Calculated properties

With DFT (r2SCAN), we obtain for the (Fe_{Ga} + H_{i}) complex in beta-Ga2O3 (on Ga bonded to 6 O at 2.00 Å on average, magnetization 4 μB per cell at charge +2 and 5 μB per cell at charge +1) (remark: the pair isn't bound at some charges; from an extrapolated curve; such values missed their lab check) a Franck–Condon relaxation energy in charge state +2 after a vertical transition from charge state +1 of 0.94 eV and a Huang–Rhys factor S for relaxation in charge state +2 from the geometry of charge state +1 of 20.
With hybrid DFT (HSE06), we obtain for Cr_{Ti} in anatase (TiO2) (net spin moment: 1 μB for charge +1, 2 μB for charge 0) (remark: such values missed their lab check) a Franck–Condon relaxation energy in charge state +1 after a vertical transition from charge state 0 of 1.05 eV, a Huang–Rhys factor S for relaxation in charge state +1 from the geometry of charge state 0 of 23, an effective phonon energy at charge +1, +1/0 configuration coordinate of 39 meV, a Franck–Condon relaxation energy in charge state 0 after a vertical transition from charge state +1 of 1.31 eV, a Huang–Rhys factor S for relaxation in charge state 0 from the geometry of charge state +1 of 30 and an effective phonon energy at charge 0, +1/0 configuration coordinate of 39 meV.
With hybrid DFT (HSE06), we obtain for Ni_{La} in hexagonal La2O3 (net spin moment: 4 μB for charge +1, 3 μB for charge 0) (remark: the same atoms are lower as another defect; from an extrapolated curve; such values missed their lab check) a Franck–Condon relaxation energy in charge state +1 after a vertical transition from charge state 0 of 0.97 eV and a Huang–Rhys factor S for relaxation in charge state +1 from the geometry of charge state 0 of 36.
With DFT (r2SCAN), we obtain for the (As_{N} + V_{N}) complex in wurtzite GaN (space group P6_3mc) (net spin moment: 1 μB for charge 0, 0 μB for charge -1) (remark: such values missed their lab check) a Franck–Condon relaxation energy in charge state 0 after a vertical transition from charge state -1 of 0.64 eV, a Huang–Rhys factor S for relaxation in charge state 0 from the geometry of charge state -1 of 22, an effective phonon energy at charge 0, 0/-1 configuration coordinate of 25 meV, a Franck–Condon relaxation energy in charge state -1 after a vertical transition from charge state 0 of 0.63 eV, a Huang–Rhys factor S for relaxation in charge state -1 from the geometry of charge state 0 of 19 and an effective phonon energy at charge -1, 0/-1 configuration coordinate of 27 meV.
With DFT (r2SCAN), we obtain for Cu_{Sn} in rutile SnO2 (net spin moment: 2 μB for charge -1, 1 μB for charge -2) (remark: one charge would lose its carrier to a band; from an extrapolated curve; such values missed their lab check) a Franck–Condon relaxation energy in charge state -2 after a vertical transition from charge state -1 of 0.71 eV and a Huang–Rhys factor S for relaxation in charge state -2 from the geometry of charge state -1 of 13.
Calculations on Rh_{Ga} in GaAlSb2 (space group P-4m2) (alloy with an ordered atomic arrangement) with DD-RSH-CAM (remark: a lower state may be missing; a charge may not be stable; unreliable, as a larger cell changes the relaxation energy greatly) yield a Franck–Condon relaxation energy on electron trapping by the +1 charge state of 0.28 eV and an avg. phonon energy (e⁻ capture at q = +1) of 13 meV.
With DD-r²SCAN, we obtain for Nb on Hf's site next to Si on Hf's site in monoclinic HfO2 (space group P21/c) (net spin 1 μB at charge 0 and 2 μB at charge -1, in a metastable form at charge -1) (remark: such values missed their lab check) a Franck–Condon relaxation energy in charge state 0 after a vertical transition from charge state -1 of 0.95 eV, a Huang–Rhys factor S for relaxation in charge state 0 from the geometry of charge state -1 of 17, an effective phonon energy at charge 0, 0/-1 configuration coordinate of 51 meV, a Franck–Condon relaxation energy in charge state -1 after a vertical transition from charge state 0 of 0.92 eV, a Huang–Rhys factor S for relaxation in charge state -1 from the geometry of charge state 0 of 17 and an effective phonon energy at charge -1, 0/-1 configuration coordinate of 48 meV.
Calculations on the (V_{O} + V_{O}) complex in alpha-Al2O3 (net spin moment: 1 μB for charge -1, 0 μB for charge -2) with DD-r²SCAN (remark: such values missed their lab check) yield a Franck–Condon relaxation energy in charge state -1 after a vertical transition from charge state -2 of 1.22 eV, a Huang–Rhys factor S for relaxation in charge state -1 from the geometry of charge state -2 of 25, an effective phonon energy at charge -1, -1/-2 configuration coordinate of 39 meV, a Franck–Condon relaxation energy in charge state -2 after a vertical transition from charge state -1 of 1.23 eV, a Huang–Rhys factor S for relaxation in charge state -2 from the geometry of charge state -1 of 24 and an effective phonon energy at charge -2, -1/-2 configuration coordinate of 41 meV.
With HISS, we obtain for Fe on Al's site in wurtzite AlN (space group P63mc) (net spin 4 μB at charge +1 and 5 μB at charge 0) (remark: such values missed their lab check) a Franck–Condon relaxation energy in charge state +1 after a vertical transition from charge state 0 of 0.61 eV, a Huang–Rhys factor S for relaxation in charge state +1 from the geometry of charge state 0 of 8.3, an effective phonon energy at charge +1, +1/0 configuration coordinate of 63 meV, a Franck–Condon relaxation energy in charge state 0 after a vertical transition from charge state +1 of 0.67 eV, a Huang–Rhys factor S for relaxation in charge state 0 from the geometry of charge state +1 of 8.7 and an effective phonon energy at charge 0, +1/0 configuration coordinate of 68 meV.
With DFT (r2SCAN), we obtain for the (Se_{As} + V_{As}) complex in ZB GaAs (net spin moment: 0 μB for charge 0, 1 μB for charge -1) (remark: one charge is never the lowest (negative U); the same atoms are lower as another defect; it has rearranged away from the named sites; such values missed their lab check) a Franck–Condon relaxation energy in charge state -1 after a vertical transition from charge state 0 of 0.82 eV.
Calculations on the (S_{Ge} + V_{Ge}) complex in diamond-cubic Ge (space group Fd-3m) (net spin moment: 1 μB for charge -1, 0 μB for charge -2) with HISS (remark: such values missed their lab check) yield a Franck–Condon relaxation energy in charge state -1 after a vertical transition from charge state -2 of 0.11 eV, a Huang–Rhys factor S for relaxation in charge state -1 from the geometry of charge state -2 of 8.6, an effective phonon energy at charge -1, -1/-2 configuration coordinate of 13 meV, a Franck–Condon relaxation energy in charge state -2 after a vertical transition from charge state -1 of 0.16 eV, a Huang–Rhys factor S for relaxation in charge state -2 from the geometry of charge state -1 of 12 and an effective phonon energy at charge -2, -1/-2 configuration coordinate of 13 meV.
Calculations on the (N_{O} + V_{O}) complex in cubic In2O3 (M_tot = 0 μ_B at q = +3, M_tot = 1 μ_B at q = +2, metastable state at q = +2) with hybrid DFT (HSE06) (remark: one charge is never the lowest (negative U); the pair isn't bound at some charges; depends on the cell's size; such values missed their lab check) yield a Franck–Condon relaxation energy in charge state +3 after a vertical transition from charge state +2 of 0.32 eV, a Huang–Rhys factor S for relaxation in charge state +3 from the geometry of charge state +2 of 7.4, an effective phonon energy at charge +3, +3/+2 configuration coordinate of 23 meV and an effective phonon energy at charge +2, +3/+2 configuration coordinate of 11 meV.
With DD-r²SCAN, we obtain for Pt_{C} in cubic diamond (C) (net spin moment: 1 μB for charge +1, 0 μB for charge 0) (remark: the spin is unsure; a lower electronic state was found; such values missed their lab check) a Franck–Condon relaxation energy in charge state +1 after a vertical transition from charge state 0 of 0.35 eV, a Huang–Rhys factor S for relaxation in charge state +1 from the geometry of charge state 0 of 16, an effective phonon energy at charge +1, +1/0 configuration coordinate of 22 meV, a Franck–Condon relaxation energy in charge state 0 after a vertical transition from charge state +1 of 0.34 eV, a Huang–Rhys factor S for relaxation in charge state 0 from the geometry of charge state +1 of 11 and an effective phonon energy at charge 0, +1/0 configuration coordinate of 30 meV.
Calculations on the (B_{Si} + C_{i}) complex in diamond cubic Si (space group Fd-3m) (net spin moment: 0 μB for charge +1, 1 μB for charge 0) with hybrid DFT (HSE06) (remark: from an extrapolated curve; such values missed their lab check) yield a Franck–Condon relaxation energy in charge state 0 after a vertical transition from charge state +1 of 1.58 eV.
Calculations on Co_{Zn} in wurtzite ZnO (space group P6_3mc) (net spin moment: 4 μB for charge +1, 3 μB for charge 0) with hybrid DFT (HSE06) (remark: such values missed their lab check) yield a Franck–Condon relaxation energy in charge state +1 after a vertical transition from charge state 0 of 0.87 eV, a Huang–Rhys factor S for relaxation in charge state +1 from the geometry of charge state 0 of 14, an effective phonon energy at charge +1, +1/0 configuration coordinate of 59 meV, a Franck–Condon relaxation energy in charge state 0 after a vertical transition from charge state +1 of 0.88 eV, a Huang–Rhys factor S for relaxation in charge state 0 from the geometry of charge state +1 of 15 and an effective phonon energy at charge 0, +1/0 configuration coordinate of 56 meV.
With HISS, we obtain for P on Si's site next to P on Si's site in beta-Si3N4 (space group P63/m) (net spin 1 μB at charge +1 and 0 μB at charge 0, in a metastable form at charge +1) (remark: it has rearranged away from the named sites; one charge is never the lowest (negative U); such values missed their lab check) a Franck–Condon relaxation energy in charge state +1 after a vertical transition from charge state 0 of 1.38 eV, a Huang–Rhys factor S for relaxation in charge state +1 from the geometry of charge state 0 of 28, an effective phonon energy at charge +1, +1/0 configuration coordinate of 44 meV, a Franck–Condon relaxation energy in charge state 0 after a vertical transition from charge state +1 of 1.65 eV, a Huang–Rhys factor S for relaxation in charge state 0 from the geometry of charge state +1 of 30 and an effective phonon energy at charge 0, +1/0 configuration coordinate of 52 meV.
With DD-r²SCAN, we obtain for Ge_{Zn} in cubic ZnSe (net spin moment: 1 μB for charge +1, 0 μB for charge 0) (remark: such values missed their lab check) a Franck–Condon relaxation energy in charge state +1 after a vertical transition from charge state 0 of 0.43 eV, a Huang–Rhys factor S for relaxation in charge state +1 from the geometry of charge state 0 of 21, an effective phonon energy at charge +1, +1/0 configuration coordinate of 19 meV, a Franck–Condon relaxation energy in charge state 0 after a vertical transition from charge state +1 of 0.47 eV, a Huang–Rhys factor S for relaxation in charge state 0 from the geometry of charge state +1 of 23 and an effective phonon energy at charge 0, +1/0 configuration coordinate of 19 meV.
With HISS, we obtain for the (Al_{Si} + F_{i}) complex in alpha-quartz SiO2 (space group P3_221) (net spin moment: 1 μB for charge -1, 0 μB for charge -2) (remark: it has rearranged away from the named sites; the pair isn't bound at some charges; such values missed their lab check) a Franck–Condon relaxation energy in charge state -1 after a vertical transition from charge state -2 of 1.77 eV, a Huang–Rhys factor S for relaxation in charge state -1 from the geometry of charge state -2 of 42, an effective phonon energy at charge -1, -1/-2 configuration coordinate of 37 meV, a Franck–Condon relaxation energy in charge state -2 after a vertical transition from charge state -1 of 2.12 eV, a Huang–Rhys factor S for relaxation in charge state -2 from the geometry of charge state -1 of 50 and an effective phonon energy at charge -2, -1/-2 configuration coordinate of 38 meV.
With HISS, we obtain for P on Ga's site in zinc-blende GaP (space group F-43m) (net spin 1 μB at charge +1 and 0 μB at charge 0) (remark: such values missed their lab check) a Franck–Condon relaxation energy in charge state +1 after a vertical transition from charge state 0 of 1.48 eV and a Franck–Condon relaxation energy in charge state 0 after a vertical transition from charge state +1 of 0.38 eV.
Calculations on Sb_{In} in cubic InP (space group F-43m) (net spin moment: 0 μB for charge +2, 1 μB for charge +1) with hybrid DFT (HSE06) (remark: such values missed their lab check) yield a Franck–Condon relaxation energy in charge state +2 after a vertical transition from charge state +1 of 0.27 eV, a Huang–Rhys factor S for relaxation in charge state +2 from the geometry of charge state +1 of 10, an effective phonon energy at charge +2, +2/+1 configuration coordinate of 25 meV, a Franck–Condon relaxation energy in charge state +1 after a vertical transition from charge state +2 of 0.27 eV, a Huang–Rhys factor S for relaxation in charge state +1 from the geometry of charge state +2 of 11 and an effective phonon energy at charge +1, +2/+1 configuration coordinate of 24 meV.
Calculations on Sb_{Y} in cubic Y2O3 (space group Ia-3) (on Y bonded to 6 O at 2.28 Å on average, magnetization 0 μB per cell at charge +2 and 1 μB per cell at charge +1) with HISS (remark: one charge is never the lowest (negative U); such values missed their lab check) yield a Franck–Condon relaxation energy in charge state +2 after a vertical transition from charge state +1 of 2.03 eV, a Huang–Rhys factor S for relaxation in charge state +2 from the geometry of charge state +1 of 33, an effective phonon energy at charge +2, +2/+1 configuration coordinate of 60 meV, a Franck–Condon relaxation energy in charge state +1 after a vertical transition from charge state +2 of 1.33 eV, a Huang–Rhys factor S for relaxation in charge state +1 from the geometry of charge state +2 of 27 and an effective phonon energy at charge +1, +2/+1 configuration coordinate of 45 meV.
With hybrid DFT (HSE06), we obtain for Ti_{Hf} in HfZrO4 (space group Pc) (net spin moment: 0 μB for charge 0, 1 μB for charge -1) (remark: such values missed their lab check) a Franck–Condon relaxation energy in charge state 0 after a vertical transition from charge state -1 of 1.07 eV, a Huang–Rhys factor S for relaxation in charge state 0 from the geometry of charge state -1 of 21, an effective phonon energy at charge 0, 0/-1 configuration coordinate of 45 meV, a Franck–Condon relaxation energy in charge state -1 after a vertical transition from charge state 0 of 1.12 eV, a Huang–Rhys factor S for relaxation in charge state -1 from the geometry of charge state 0 of 23 and an effective phonon energy at charge -1, 0/-1 configuration coordinate of 42 meV.
Calculations on the (N_{C} + V_{Si}) complex in 4H-SiC (space group P6_3mc) (on a hexagonal C lattice site and a quasi-cubic Si lattice site, total spin moment 2 μB in the -1 charge state and 1 μB in the -2 charge state) with HISS (remark: such values missed their lab check) yield a Franck–Condon relaxation energy in charge state -1 after a vertical transition from charge state -2 of 0.40 eV, a Huang–Rhys factor S for relaxation in charge state -1 from the geometry of charge state -2 of 5.4, an effective phonon energy at charge -1, -1/-2 configuration coordinate of 67 meV, a Franck–Condon relaxation energy in charge state -2 after a vertical transition from charge state -1 of 0.43 eV, a Huang–Rhys factor S for relaxation in charge state -2 from the geometry of charge state -1 of 5.5 and an effective phonon energy at charge -2, -1/-2 configuration coordinate of 70 meV.
With hybrid DFT (HSE06), we obtain for the (Ga_{Zn} + O_{i}) complex in InGaZnO4 (space group P2/m) (ordered-cation model, N↑ − N↓ equivalent to 0 μB at q = +1 and 1 μB at q = 0, q = +1 not in its lowest-energy configuration but a metastable one) (remark: a lower electronic state was found; one charge is never the lowest (negative U); the pair isn't bound at some charges; such values missed their lab check) a Franck–Condon relaxation energy in charge state +1 after a vertical transition from charge state 0 of 2.80 eV.